| Formula | Space group | System | Functional | Remark | Result |
|---|---|---|---|---|---|
| Os2Co3Ge | P-3m1 | - | BEEF-vdW | doubtful | magnetocrystalline anisotropy energy (positive for an easy axis) -0.133 meV atom⁻¹; volumetric magnetocrystalline anisotropy Kmc (positive for easy axis, negative for easy plane) -1.688 MJ/m³; element-resolved orbital moment for the most magnetic element 0.031 μ_B |
| Nb2CrAg | P4/mmm | - | PBEsol | without LO-TO splitting | highest phonon wavenumber at q = 0 (without LO–TO splitting) 261 cm^-1 |
| MoNi3 | Pmmn | +1.6% biaxial strain in the (001) plane | MACE-MPA-0 (machine-learned potential) | - | total energy per atom referenced to zero strain 7.403 meV atom⁻¹; half-trace of the in-plane stress tensor (compression negative) 6.056 GPa |
| Nb5Ga2C3 | R-3m | - | MACE-MPA-0 (machine-learned potential) | - | volume 14 Å³/atom |